| formula | case | functional | remark | result |
|---|---|---|---|---|
| amorphous phase of In-Ga-Zn-O with 2:2:1 cation stoichiometry | O atom (bonded to 3 In and 1 Ga; 3.87 Å from the defect) at interstitial H (charge -1; as H on metal; nearest metals In at 1.9 Å, In at 2.0 Å, In at 2.2 Å, Zn at 2.9 Å and Ga at 3.2 Å) | HSE06 on r2SCAN geometries | such values missed their lab check; a learned potential made the glass; usually not the lowest form at this charge | quadrupole coupling C_Q of ¹⁷O -3.23 MHz |
| amorphous InGaZnO4 (cooled at 270 K/ps) | O atom (bonded to 2 In, 1 Ga and 1 Zn at 1.84 to 2.42 Å), defect-free, quenched sample 3 | HSE06 on r2SCAN geometries | such values missed their lab check; a learned potential made the glass | quadrupole coupling C_Q of ¹⁷O 5.48 MHz |
| amorphous In-Ga-Zn oxide (In:Ga:Zn = 4:2:3) | O atom (bonded to 2 In and 1 Ga at 2.03 to 2.16 Å), defect-free, quenched sample 2 | r2SCAN with semicore states | such values missed their lab check; a learned potential made the glass | quadrupole coupling C_Q of ¹⁷O 4.20 MHz |
| amorphous phase of In-Ga-Zn-O with 1:1:2 cation stoichiometry | O atom (bonded to 4 In at 2.21 to 2.34 Å), defect-free, quenched sample 6 | r2SCAN with semicore states | such values missed their lab check; a learned potential made the glass | quadrupole coupling C_Q of ¹⁷O 4.44 MHz |
| amorphous phase of In-Ga-Zn-O with 5:1:6 cation stoichiometry | O atom (bonded to 1 In, 1 Ga and 1 Zn; 3.90 Å from the defect) at interstitial H (charge +1; as a hydroxyl; nearest metals Zn at 2.4 Å, Zn at 2.4 Å, In at 2.5 Å, Zn at 2.8 Å and In at 2.9 Å) | LAK on r2SCAN geometries | such values missed their lab check; a learned potential made the glass | quadrupole coupling C_Q of ¹⁷O 3.86 MHz |
| amorphous phase of In-Ga-Zn-O with 1:2:1 cation stoichiometry | O atom (bonded to 2 Ga and 1 Zn; 3.24 Å from the defect) at interstitial H (charge -1; as a hydroxyl; nearest metals Ga at 2.4 Å, In at 2.5 Å, Ga at 3.0 Å, In at 3.3 Å and Ga at 3.3 Å) | HSE06 on r2SCAN geometries | such values missed their lab check; a learned potential made the glass; metals trap two of the electrons, and in HSE06 such forms are almost never as stable as charge +1; includes a lasting rearrangement of the glass | quadrupole coupling C_Q of ¹⁷O 5.26 MHz |
| amorphous ternary oxide containing indium and zinc in a mole ratio of 1 to 1 | O atom (bonded to 3 In and 1 Zn; 3.42 Å from the defect) at an O vacancy holding one H (charge -1; as H on metal; the missing O was bonded to 3 In and 1 Zn; nearest metals In at 1.7 Å, In at 2.3 Å, In at 2.5 Å, In at 2.5 Å and Zn at 3.5 Å) | HSE06 on r2SCAN geometries | such values missed their lab check; a learned potential made the glass; it may ionize in a larger cell; metals trap two of the electrons, and in HSE06 such forms are almost never as stable as charge +1 | quadrupole coupling C_Q of ¹⁷O -1.47 MHz |
| amorphous phase of In-Ga-Zn-O with 2:1:1 cation stoichiometry | O atom (bonded to 2 In, 1 Ga and 1 Zn; 2.87 Å from the defect) at an O vacancy (charge +2; the missing O was bonded to 2 In and 2 Zn; nearest metals Zn at 2.2 Å, Zn at 2.4 Å, In at 2.5 Å, In at 2.7 Å and Ga at 2.9 Å) | LAK on r2SCAN geometries | such values missed their lab check; a learned potential made the glass; includes a lasting rearrangement of the glass | quadrupole coupling C_Q of ¹⁷O 2.33 MHz |
| amorphous phase of In-Ga-Zn-O with 1:3:2 cation stoichiometry | O atom (bonded to 2 Ga and 1 Zn; 3.99 Å from the defect) at interstitial H (charge -1; as a hydroxyl; nearest metals Zn at 2.6 Å, In at 2.6 Å, In at 2.7 Å, Ga at 3.0 Å and Ga at 3.1 Å) | LAK on r2SCAN geometries | such values missed their lab check; a learned potential made the glass; metals trap two of the electrons, and in HSE06 such forms are almost never as stable as charge +1 | quadrupole coupling C_Q of ¹⁷O 5.21 MHz |
| amorphous In-Ga oxide (In:Ga = 3:1) | O atom (bonded to 4 In; 3.67 Å from the defect) at an O vacancy (charge +2; the missing O was bonded to 3 In and 1 Ga; nearest metals In at 2.2 Å, Ga at 2.3 Å, In at 2.3 Å, In at 2.8 Å and Ga at 3.1 Å) | r²SCAN | such values missed their lab check; a learned potential made the glass | quadrupole coupling C_Q of ¹⁷O 2.21 MHz; field-gradient asymmetry η 0.59 |
| Ga2O3 in the amorphous phase | O atom (bonded to 4 Ga; 2.48 Å from the defect) at an O vacancy holding one H (charge -1; as H on metal; the missing O was bonded to 3 Ga; nearest metals Ga at 1.7 Å, Ga at 1.9 Å, Ga at 2.2 Å, Ga at 2.7 Å and Ga at 3.2 Å) | LAK on r2SCAN geometries | such values missed their lab check; a learned potential made the glass; metals trap two of the electrons, and in HSE06 such forms are almost never as stable as charge +1 | quadrupole coupling C_Q of ¹⁷O 3.77 MHz |
| amorphous In-Zn oxide (In:Zn = 5:1) | O atom (bonded to 1 In and 2 Zn; 3.23 Å from the defect) at an O vacancy (charge +2; the missing O was bonded to 2 In and 1 Zn; nearest metals In at 1.9 Å, Zn at 2.0 Å, In at 2.2 Å, In at 3.0 Å and In at 3.2 Å) | LAK on r2SCAN geometries | such values missed their lab check; a learned potential made the glass; the structure isn't a minimum in HSE06 | quadrupole coupling C_Q of ¹⁷O 4.29 MHz |
| amorphous phase of In-Ga-Zn-O with 1:3:6 cation stoichiometry | O atom (bonded to 2 Ga and 1 Zn; 3.03 Å from the defect) at an O vacancy (charge 0; the missing O was bonded to 2 Ga and 1 Zn; nearest metals Ga at 1.3 Å, Ga at 1.7 Å, Zn at 2.3 Å, Ga at 3.1 Å and Zn at 3.1 Å) | HSE06 on r2SCAN geometries | such values missed their lab check; a learned potential made the glass | quadrupole coupling C_Q of ¹⁷O 5.58 MHz |
| amorphous In-Ga-Zn oxide (In:Ga:Zn = 2:1:2) | O atom (bonded to 2 In and 2 Zn; 3.59 Å from the defect) at an O vacancy holding two H (charge 0; as two H on metals; the missing O was bonded to 2 In, 1 Ga and 1 Zn; nearest metals Zn at 1.9 Å, In at 2.2 Å, Ga at 2.3 Å, In at 2.6 Å and Zn at 3.1 Å) | HSE06 on r2SCAN geometries | such values missed their lab check; a learned potential made the glass; includes a lasting rearrangement of the glass | quadrupole coupling C_Q of ¹⁷O 2.07 MHz |
| amorphous In-Ga oxide (In:Ga = 2:1) | O atom (bonded to 3 Ga; to 1 In and 2 Ga without the defect; 3.14 Å from the defect) at interstitial H (charge -1; as a hydroxyl; nearest metals Ga at 2.4 Å, In at 2.7 Å, In at 2.8 Å, In at 2.8 Å and In at 3.2 Å) | r²SCAN | such values missed their lab check; a learned potential made the glass; it may ionize in a larger cell; metals trap two of the electrons, and in HSE06 such forms are almost never as stable as charge +1 | quadrupole coupling C_Q of ¹⁷O 5.32 MHz; field-gradient asymmetry η 0.39 |
| amorphous ternary oxide containing gallium and zinc in a mole ratio of 5 to 1 | O atom (bonded to 3 Ga at 1.86 to 1.94 Å), defect-free, quenched sample 2 | r²SCAN | such values missed their lab check; a learned potential made the glass | quadrupole coupling C_Q of ¹⁷O 6.28 MHz; field-gradient asymmetry η 0.28 |
| amorphous In-Ga-Zn oxide (In:Ga:Zn = 4:1:1) | O atom (bonded to 3 In and 1 Zn; 2.89 Å from the defect) at interstitial H (charge -1; as H on metal; nearest metals Zn at 1.7 Å, In at 2.3 Å, In at 2.4 Å, In at 2.5 Å and In at 3.0 Å) | r²SCAN | such values missed their lab check; a learned potential made the glass; usually not the lowest form at this charge; includes a lasting rearrangement of the glass | quadrupole coupling C_Q of ¹⁷O 2.53 MHz; field-gradient asymmetry η 0.71 |
| amorphous In-Ga oxide (In:Ga = 1:1) | O atom (bonded to 1 In and 2 Ga; to 1 In and 3 Ga without the defect; 2.71 Å from the defect) at an O vacancy holding one H (charge +1; as H on metal; the missing O was bonded to 1 In and 2 Ga; nearest metals Ga at 1.7 Å, In at 2.2 Å, Ga at 2.8 Å, In at 3.4 Å and Ga at 3.6 Å) | LAK on r2SCAN geometries | such values missed their lab check; a learned potential made the glass; includes a lasting rearrangement of the glass | quadrupole coupling C_Q of ¹⁷O 5.05 MHz |
| amorphous ternary oxide containing gallium and zinc in a mole ratio of 1 to 2 | O atom (of a hydroxyl; neighbours Ga at 1.85 Å (which has 4 O), Zn at 1.97 Å (4 O); H at 1.010 Å; 1.01 Å from the defect) at interstitial H (charge -1; as a hydroxyl; nearest metals Zn at 2.4 Å, Ga at 2.4 Å, Zn at 2.4 Å, Zn at 2.7 Å and Zn at 2.7 Å) | LAK on r2SCAN geometries | such values missed their lab check; a learned potential made the glass; metals trap two of the electrons, and in HSE06 such forms are almost never as stable as charge +1 | quadrupole coupling C_Q of ¹⁷O 5.07 MHz; field-gradient asymmetry η 0.80 |
| amorphous phase of In-Ga-Zn-O with 3:2:1 cation stoichiometry | O atom (bonded to 3 In; 3.72 Å from the defect) at an O vacancy holding two H (charge 0; as two H on metals; the missing O was bonded to 2 In and 1 Zn; nearest metals In at 2.0 Å, Zn at 2.3 Å, In at 2.4 Å, Ga at 2.8 Å and Ga at 3.4 Å) | r²SCAN | such values missed their lab check; a learned potential made the glass | quadrupole coupling C_Q of ¹⁷O 5.00 MHz; field-gradient asymmetry η 0.26 |
| amorphous phase of In-Ga-Zn-O with 3:1:1 cation stoichiometry | O atom (bonded to 1 In and 2 Ga; 3.92 Å from the defect) at an O vacancy holding one H (charge -1; as H on metal; the missing O was bonded to 2 In and 1 Zn; nearest metals In at 1.6 Å, In at 2.1 Å, In at 2.2 Å, Zn at 2.6 Å and Zn at 3.1 Å) | LAK on r2SCAN geometries | such values missed their lab check; a learned potential made the glass; it may ionize in a larger cell; metals trap two of the electrons, and in HSE06 such forms are almost never as stable as charge +1 | quadrupole coupling C_Q of ¹⁷O 3.04 MHz |
| amorphous phase of In-Ga-Zn-O with 1:1:4 cation stoichiometry | O atom (bonded to 2 Ga and 2 Zn; 3.17 Å from the defect) at an O vacancy (charge 0; the missing O was bonded to 1 In, 1 Ga and 2 Zn; nearest metals Ga at 1.6 Å, Zn at 1.7 Å, In at 2.4 Å, Zn at 2.6 Å and Zn at 3.3 Å) | r²SCAN | such values missed their lab check; a learned potential made the glass | quadrupole coupling C_Q of ¹⁷O 2.65 MHz; field-gradient asymmetry η 0.87 |
| amorphous ternary oxide containing indium and gallium in a mole ratio of 1 to 5 | O atom (bonded to 3 Ga; 3.82 Å from the defect) at interstitial H (charge -1; as H on metal; nearest metals Ga at 1.6 Å, Ga at 2.6 Å, Ga at 3.1 Å, Ga at 3.2 Å and Ga at 3.3 Å) | LAK on r2SCAN geometries | such values missed their lab check; a learned potential made the glass; usually not the lowest form at this charge | quadrupole coupling C_Q of ¹⁷O 5.71 MHz |
| amorphous In-Zn oxide (In:Zn = 1:3) | O atom (bonded to 2 In and 1 Zn at 1.94 to 2.14 Å), defect-free, quenched sample 4 | r²SCAN | such values missed their lab check; a learned potential made the glass | quadrupole coupling C_Q of ¹⁷O 3.58 MHz; field-gradient asymmetry η 0.21 |
| amorphous phase of In-Ga-Zn-O with 2:3:1 cation stoichiometry | O atom (bonded to 3 In and 1 Ga at 2.00 to 2.26 Å), defect-free, quenched sample 1 | HSE06 on r2SCAN geometries | such values missed their lab check; a learned potential made the glass | quadrupole coupling C_Q of ¹⁷O -3.87 MHz |
| amorphous phase of In-Ga-Zn-O with 3:1:2 cation stoichiometry | O atom (bonded to 2 In, 1 Ga and 1 Zn; 2.54 Å from the defect) at interstitial H (charge -1; as H on metal; nearest metals In at 1.8 Å, Ga at 2.2 Å, Zn at 2.3 Å, In at 3.1 Å and In at 3.3 Å) | LAK on r2SCAN geometries | such values missed their lab check; a learned potential made the glass; usually not the lowest form at this charge | quadrupole coupling C_Q of ¹⁷O 3.27 MHz |